formula & case & method & result \\
\hline
gaseous SnEt2Cl2 & name: dichlorodiethyltin & ωB97M-V//ωB97X-D3(BJ) & Sn 5p share of the extra electron's orbital in the relaxed anion 39 %; Cl 3p share of the extra electron's orbital in the relaxed anion 24 %; Sn 5s share of the extra electron's orbital in the relaxed anion 21 %; C 2p share of the extra electron's orbital in the relaxed anion 9 %; root-mean-square radius of the extra electron's orbital in the relaxed anion 2.2 Å \\
gaseous SnMeF2 & name: difluoro(methyl)tin & ωB97M-V//ωB97X-D3(BJ) & Sn 5p share of the extra electron's orbital in the relaxed anion 34 %; Sn 5s share of the extra electron's orbital in the relaxed anion 26 %; C 2p share of the extra electron's orbital in the relaxed anion 21 %; F 2p share of the extra electron's orbital in the relaxed anion 10 %; root-mean-square radius of the extra electron's orbital in the relaxed anion 2.0 Å \\